Simulation summary

the reaction RuCl2(CO)2* → RuCl2(CO)* + CO* on Ru(0001) by optB88-vdW//rev-vdW-DF2 (remark: the same calculation in rev-vdW-DF2 missed its lab check) -> activation barrier from the adsorbed reactant 0.52 eV
CN_ad → C_ad + N_ad on the (111) surface of Mo by rev-vdW-DF2 (remark: this method missed its lab check) -> activation barrier from the adsorbed reactant 0.78 eV
reaction Rh(acac)(CO)2* → Rh(acac)(CO)* + CO* on Rh(111) precovered with 10.2 Si per nm², 1.57 nm² cell, acac: acetylacetonate by RPBE//rev-vdW-DF2 -> activation barrier from the adsorbed reactant 0.83 eV, energy of the transition state relative to the gas-phase reactant -0.76 eV
elementary step SiH3Cl* → SiH3* + Cl* on Si-terminated MoSi2(10-11) (hexagonal phase) by RPBE//rev-vdW-DF2 (remark: the saddle is mainly another motion than the bond's breaking; further bonds break past the saddle; the reactant is unbound in this method, so this means little) -> activation barrier from the adsorbed reactant 0.35 eV
bond-breaking step that turns adsorbed CH3CCHN(CH3)CH3 into adsorbed CH3CCN(CH3)CH3 plus hydrogen adatom on Al/Ni-terminated NiAl(110) by optB88-vdW//rev-vdW-DF2 (remark: the same calculation in rev-vdW-DF2 missed its lab check) -> activation barrier from the adsorbed reactant 0.78 eV
CH3CH2CH2* dissociation to CH3CH2CH* + H* on the (110) face of the γ phase of TiAl, Al-terminated by RPBE//rev-vdW-DF2 -> activation barrier from the adsorbed reactant 1.26 eV
CH3* dissociation to CH2* + H* at the (111) surface of iridium by r2SCAN+rVV10//rev-vdW-DF2 (remark: the same calculation in rev-vdW-DF2 missed its lab check) -> activation barrier from the adsorbed reactant 0.24 eV